According to DFT (r2SCAN), NiMgO₃ in R3̄ has a bulk modulus of 187 GPa. At the DFT (r2SCAN) level, AlFe₃Y₂ in R3̄m shows a bulk modulus of 85 GPa. According to r2SCAN+U, Ti₂HfFeCu₃LaO₁₂ in P1̄ has a bulk modulus of 215 GPa. At the DFT (r2SCAN) level, NaCs₂P₃O₆S₃ in P2₁3 shows a bulk modulus of 17 GPa.